Calculated properties

crystal & symmetry & system & functional & remark & surface formation energy [J/m^2] \\
\hline
TiTaN & #65 & (111) surface & r2SCAN & - & 2.49 \\
PrRh2Zn4 & P42/mnm & (310) surface & r2SCAN & - & 1.27 \\
Ti4As3 & #220 & (110) surface & r2SCAN & - & 1.53 \\
MgBeO2 & #33 & (320) surface & r2SCAN & - & 1.37 \\
TiCo2Al5 & #139 & (116) surface & r2SCAN & - & 1.91 \\
kesterite Ag2ZnSiS4 & - & (213) surface & r2SCAN+rVV10 & - & 0.69 \\
Pb3GeTe4 & P4/mmm & (112) surface & r2SCAN+rVV10 & - & 0.38 \\
Pb7Sn8MoTe16 & #42 & (021) surface & r2SCAN+rVV10 & - & 0.35 \\
SmRhBi & Pnma & (210) surface & r2SCAN+rVV10 & - & 1.13 \\
Zr4Zn2S & #227 & (111) surface & r2SCAN & - & 1.36 \\
Zr6O & #17 & (100) surface & r2SCAN & - & 1.88 \\
lead diselenide (PbSe2) & #140 & (112) surface & PBEsol & perhaps lowered by a distortion & 0.33 \\
PbCu2S2 & #62 & (001) surface & r2SCAN+rVV10 & - & 0.54 \\
α-PdBi2 & C2/m & (001) surface & r2SCAN & - & 0.41 \\
CuPtAsS2 & Cmc21 & (010) surface & r2SCAN & - & 0.54 \\
Rh2CdGe & #123 & (110) surface & r2SCAN & - & 1.35 \\
YScO2(O2) & Cm & (010) surface & r2SCAN & - & 1.37 \\
Pt2Au & #164 & (01-11) surface & r2SCAN & - & 1.37 \\
CuV(PO4)2 & #11 & (010) surface & r2SCAN+U+rVV10 & - & 0.53 \\
Zn16PSe15 & #8 & (021) surface & r2SCAN & - & 0.40 \\
BiCu2O4 & I41/a & (211) surface & r2SCAN & - & 0.80 \\
Hf3Zn3C & #227 & (100) surface & r2SCAN & - & 2.26 \\
Cs3W2N5 & #80 & (121) surface & r2SCAN & may be polar & 0.73 \\
TaVO5 & #62 & (100) surface & r2SCAN & - & 0.54 \\